The reaction WCl5 → WCl4* + Cl* at a full inhibitor layer of butanethiol (bound by BuSH → C4H9S* + ½ H2; 5.6 per nm²) on clean (100)-oriented TiN surface (1.78 nm² slab cell, gas phase at 10 Pa) was studied in transition-state theory on rev-vdW-DF2//r²SCAN+rVV10 (remark: not checked against measurements; from a constrained structure, not a true saddle; the inhibitors move aside, over an unknown barrier; the reference layer relaxed to a lower form; the top is only an upper limit; the top may be a constrained point on the way into the layer; with estimated vibrations), where its common logarithm of the forward reaction rate coefficient (per second, from the adsorbed state) at 400 °C equals -9.7.
Within transition-state theory on optB88-vdW//r²SCAN+rVV10, the reaction [C2H5O]* + Hf(NEtMe)4 → NEtMe* + [C2H5O]Hf(NEtMe)3 (Hf(NEtMe)4 = tetrakis(ethylmethylamido)hafnium) at a full inhibitor layer of ethanol (bound by EtOH + OH* → C2H5O* + H2O; 5.9 per nm²), less one molecule per cell, on amorphous HfO₂ with 6.7 OH/nm² (1.19 nm² slab cell, gas phase at 10 Pa) (remark: not checked against measurements; one patch of a glass that a learned potential made; the separated products may be too high; with estimated vibrations) is found to have a k_B T² d ln k_des/dT for the gaseous product at 250 °C of 1.16 eV and a log10(k_des/s⁻¹) of the gaseous product at 250 °C of 8.3.
Within transition-state theory on rev-vdW-DF2//r²SCAN+rVV10, the reaction O-[C3H9Si]* + Ni(dmap)2 → O-Ni(dmap)* + [C3H9Si]dmap (Ni(dmap)2 = bis(1-dimethylamino-2-propoxo)nickel) at a full inhibitor layer of (dimethylamino)trimethylsilane (bound by SiMe3(NMe2) + H* → SiC3H9* + C2H7N; 2.8 per nm²) on amorphous SiO₂ with 4.1 OH/nm² (1.45 nm² slab cell, gas phase at 10 Pa) (remark: not checked against measurements; a higher saddle may lie on the way; crowded by its periodic images; one patch of a glass that a learned potential made; the slab has a lower form; with estimated vibrations) is found to have a base-10 logarithm of the per-site net rate in s⁻¹ at 150 °C, assuming no competing reactions of -34.6, a base-10 logarithm of the per-site net rate in s⁻¹ at 250 °C, assuming no competing reactions of -29.0 and a base-10 logarithm of the per-site net rate in s⁻¹ at 350 °C, assuming no competing reactions of -25.2.
The reaction RuO4 → RuO3* + O* at a full inhibitor layer of benzenethiol (bound by PhSH → C6H5S* + ½ H2; 1.9 per nm²) on clean Ru(0001) (1.57 nm² slab cell, gas phase at 10 Pa) was studied in transition-state theory on r²SCAN+rVV10 (remark: not checked against measurements; an unconfirmed saddle; the inhibitors move aside, over an unknown barrier; with estimated vibrations), where its base-10 logarithm of the per-site net rate in s⁻¹ at 150 °C, assuming no competing reactions equals 4.3, its base-10 logarithm of the per-site net rate in s⁻¹ at 250 °C, assuming no competing reactions equals 4.3 and its base-10 logarithm of the per-site net rate in s⁻¹ at 350 °C, assuming no competing reactions equals 4.2.
The reaction C7H18NO2Si* → C3H8N* + C4H10O2Si* at a full inhibitor layer of (3-aminopropyl)triethoxysilane (bound by APTES → SiC7H18NO2* + C2H5O*; 1.3 per nm²) on bare W(110) (1.48 nm² cell) was studied in optB88-vdW//r²SCAN+rVV10 (remark: r2SCAN+rVV10 missed its lab check on layers' densities and losses), where its activation energy equals 0.82 eV.